Simulation summary

crystal & space group & method & electronic dielectric constant & index of refraction & optical birefringence & normal-incidence reflectivity from ε$_{∞}$ & optical polarizability [Å³ per formula unit] \\
\hline
Dy2Be2GeO7 & P-421m & HSE06 & 3.42 & 1.85 & 0.037 & 0.089 & 13.9 \\